At the harmonic transition-state theory on optB88-vdW//rev-vdW-DF2 level, the reaction NiCp2* → Ni(Cp)* + (Cp)* on Ni/Si-terminated NiSi(111) precovered with 2.6 Si per nm² (slab area 1.54 × 10⁻¹⁴ cm² per cell) (remark: the same calculation in rev-vdW-DF2 missed its lab check on clean surfaces' barriers; the path may rise further; only an estimate, as no saddle converged; may be too fast, as any rise to the separated fragments isn't counted) shows a log10 of the rate constant of the forward reaction in s⁻¹ at 200 °C of -1.9, a log10 of the rate constant of the forward reaction in s⁻¹ at 300 °C of 0.8, a log10 of the rate constant of the forward reaction in s⁻¹ at 400 °C of 2.7 and a common logarithm of the reaction probability per molecule striking the surface from the gas at 300 °C of -4.5.
At the harmonic transition-state theory on r2SCAN+rVV10//rev-vdW-DF2 level, the dissociation of adsorbed NH2N into adsorbed NHN and H on Mo/N-terminated β-Mo2N(001) (remark: the same calculation in rev-vdW-DF2 missed its lab check on barriers) shows a log10 of the rate constant of the forward reaction in s⁻¹ at 200 °C of 5.9, a log10 of the rate constant of the forward reaction in s⁻¹ at 300 °C of 7.1, a log10 of the rate constant of the forward reaction in s⁻¹ at 400 °C of 8.0 and a log10 of the reverse rate constant in s⁻¹ at 300 °C, per site at unit coverages of -0.6.
According to harmonic transition-state theory on rev-vdW-DF2, the reaction Ru(C2H5)Cp(CO)2* → Ru(C2H5)Cp(CO)* + CO* on Ru(0001) (remark: this method missed its lab check on barriers) has a log10 of the rate constant of the forward reaction in s⁻¹ at 200 °C of 12.2, a log10 of the rate constant of the forward reaction in s⁻¹ at 300 °C of 12.4, a log10 of the rate constant of the forward reaction in s⁻¹ at 400 °C of 12.6, a log10 of the reverse rate constant in s⁻¹ at 300 °C, per site at unit coverages of 5.9 and a common logarithm of the reaction probability per molecule striking the surface from the gas at 300 °C of 0.0.
According to harmonic transition-state theory on r2SCAN+rVV10//rev-vdW-DF2, the reaction HfCp(NH)* → HfCpN* + H* on Hf/N-terminated HfN(100) (remark: the same calculation in rev-vdW-DF2 missed its lab check on barriers; the program warned about an electronic state; the barrier may be too low, as DFT didn't follow the whole path) has a log10 of the rate constant of the forward reaction in s⁻¹ at 200 °C of 2.7, a log10 of the rate constant of the forward reaction in s⁻¹ at 300 °C of 4.4, a log10 of the rate constant of the forward reaction in s⁻¹ at 400 °C of 5.6 and a log10 of the reverse rate constant in s⁻¹ at 300 °C, per site at unit coverages of 6.6.